Task: estimate the r²SCAN-D4/SMD//B3LYP-D4 with no outer waters and a literature proton hydration energy result for the reaction [Pb(NH₃)₂(H₂O)₂]²⁺ ⇌ [Pb(NH₃)₂(OH)(H₂O)]⁺ + H⁺ in aqueous solution (remark: the same calculation in ωB97M-V/SMD missed its lab check; the method's mean absolute error on like measurements is 4.0 log units).
Answer: pK_a at 25 °C 7.7

Q: What does PBE0-D3(BJ)/SMD//B3LYP-D4 with no outer waters and a literature proton hydration energy give for the aqueous equilibrium C10H14N2O8²⁻ ⇌ C10H13N2O8³⁻ + H⁺ (ligand, in any protonation state: ethylenediaminetetraacetate) (remark: the same calculation in ωB97M-V/SMD missed its lab check; the method's mean absolute error on like measurements is 3.8 log units)?
A: The pK_a at 25 °C is 14.0.

Q: What does r²SCAN-D4/SMD//B3LYP-D4 with no outer waters and a literature proton hydration energy give for the acid ionization of [Co(NH₃)₄(H₂O)₂]³⁺ in water to H⁺ and the conjugate base [Co(NH₃)₄(OH)(H₂O)]²⁺ (remark: the same calculation in ωB97M-V/SMD missed its lab check; the method's mean absolute error on like measurements is 4.0 log units)?
A: The pK_a at 25 °C is 0.6.

Task: estimate the ωB97M-V/SMD//B3LYP-D4 with no outer waters and a literature proton hydration energy result for the reaction [MoO₂(OH)₂(H₂O)](aq) ⇌ [MoO₃(OH)]⁻(aq) + H₂O + H⁺(aq) (remark: this method missed its lab check; the method's mean absolute error on like measurements is 4.1 log units).
Answer: pK_a at 25 °C -2.4 and standard Gibbs energy of reaction (ΔrG°) at 25 °C -13.9 kJ mol⁻¹

Q: What does LC-ωPBE-D3(BJ)/SMD//B3LYP-D4 with no outer waters and a literature proton hydration energy give for the aqueous equilibrium C4H16N3³⁺ ⇌ C4H15N3²⁺ + H⁺ (ligand, in any protonation state: diethylenetriamine) (remark: the same calculation in ωB97M-V/SMD missed its lab check; the method's mean absolute error on like measurements is 3.8 log units)?
A: The pK_a at 25 °C is 3.2.

Q: What does r²SCAN-D4/SMD//B3LYP-D4 with 12 explicit outer waters give for the acid dissociation [Pb(NO₃)(H₂O)₄]⁺ ⇌ [Pb(NO₃)(OH)(H₂O)₃] + H⁺ in water (ligand, in any protonation state: nitrate) (remark: the same calculation in ωB97M-V/SMD missed its lab check; the method's mean absolute error on like measurements is 2.6 log units)?
A: The pK_a at 25 °C is 3.2.

Task: estimate the PBE0-D3(BJ)/SMD//B3LYP-D4 with 12 explicit outer waters result for the acid dissociation [Ca(H₂PO₄)(H₂O)₇]⁺ ⇌ [Ca(HPO₄)(H₂O)₇] + H⁺ in water (ligand, in any protonation state: phosphate) (remark: the same calculation in ωB97M-V/SMD missed its lab check; the method's mean absolute error on like measurements is 2.2 log units).
Answer: pK_a at 25 °C 0.1

Q: What does r²SCAN-D4/SMD//B3LYP-D4 with 12 explicit outer waters give for the aqueous equilibrium [GeCl3(OH)] + H2O ⇌ [GeCl3(OH)2]⁻ + H⁺ (remark: the same calculation in ωB97M-V/SMD missed its lab check; the method's mean absolute error on like measurements is 2.6 log units; a structure keeps a stray imaginary mode)?
A: The pK_a at 25 °C is -3.1.

Q: What does ωB97M-V/C-PCM//B3LYP-D4 with no outer waters and a literature proton hydration energy give for the reaction [MoO₂(C₂HO₄)₂(H₂O)₂](aq) ⇌ [MoO₂(C₂H₂O₄)(C₂O₄)(OH)]⁻(aq) + H₂O + H⁺(aq) (ligand, in any protonation state: oxalate) (remark: the same calculation in ωB97M-V/SMD missed its lab check)?
A: The pK_a at 25 °C is -11.9.

Task: estimate the ωB97M-V/SMD//B3LYP-D4 with 12 explicit outer waters result for the formation of the [Cr(OH)₄(H₂O)₂]⁻ anion by H⁺ release from aqueous [Cr(OH)₃(H₂O)₃] (remark: this method missed its lab check; the method's mean absolute error on like measurements is 1.6 log units).
Answer: pK_a at 25 °C 8.7 and standard Gibbs energy of reaction (ΔrG°) at 25 °C 49.4 kJ mol⁻¹

Task: estimate the ωB97M-V/SMD//B3LYP-D4 with no outer waters and a literature proton hydration energy result for the acid dissociation [Ga(C₃H₂O₄)(H₂O)₄]⁺ ⇌ [Ga(C₃H₂O₄)(OH)(H₂O)₃] + H⁺ in water (ligand, in any protonation state: malonate) (remark: this method missed its lab check; the method's mean absolute error on like measurements is 4.1 log units).
Answer: pK_a at 25 °C -0.8 and standard Gibbs energy of reaction (ΔrG°) at 25 °C -4.7 kJ mol⁻¹

Task: estimate the LC-ωPBE-D3(BJ)/SMD//B3LYP-D4 with no outer waters and a literature proton hydration energy result for the formation of the [Sb(C₂H₃O₂)(OH)₃]⁻ anion by H⁺ release from aqueous [Sb(C₂H₃O₂)(OH)₂(H₂O)] (ligand, in any protonation state: acetate) (remark: the same calculation in ωB97M-V/SMD missed its lab check; the method's mean absolute error on like measurements is 4.1 log units).
Answer: pK_a at 25 °C 8.3

Q: What does DLPNO-CCSD(T)/CBS//B3LYP-D4 plus ωB97M-V/SMD solvation with no outer waters and a literature proton hydration energy give for the aqueous equilibrium C5H8O2 ⇌ C5H7O2⁻ + H⁺ (ligand, in any protonation state: acetylacetonate) (remark: the same calculation in ωB97M-V/SMD missed its lab check; the method's mean absolute error on like measurements is 3.2 log units)?
A: The pK_a at 25 °C is 15.4.

Q: What does ωB97M-V/SMD//B3LYP-D4 with 12 explicit outer waters plus a DLPNO-CCSD(T) correction found without them give for the formation of the [MoO₂F₃(H₂O)]⁻ anion by H⁺ release from aqueous [MoOF₃(OH)(H₂O)] (remark: the same calculation in ωB97M-V/SMD missed its lab check; the method's mean absolute error on like measurements is 1.9 log units; a species often fell apart among outer waters)?
A: The pK_a at 25 °C is -12.3.

Task: estimate the PBE0-D3(BJ)/SMD//B3LYP-D4 with no outer waters and a literature proton hydration energy result for the dissociation C₄H₆O₅ ⇌ C₄H₅O₅⁻ + H⁺ in water (ligand, in any protonation state: L-malate) (remark: the same calculation in ωB97M-V/SMD missed its lab check; the method's mean absolute error on like measurements is 3.8 log units).
Answer: pK_a at 25 °C 1.7

Task: estimate the ωB97M-V/SMD//B3LYP-D4 with 12 explicit outer waters result for the acid dissociation [Ni(HSO₄)(H₂O)₅]⁺ ⇌ [Ni(SO₄)(H₂O)₅] + H⁺ in water (ligand, in any protonation state: sulfate) (remark: this method missed its lab check; the method's mean absolute error on like measurements is 1.6 log units).
Answer: pK_a at 25 °C -3.2 and standard Gibbs energy of reaction (ΔrG°) at 25 °C -18.0 kJ mol⁻¹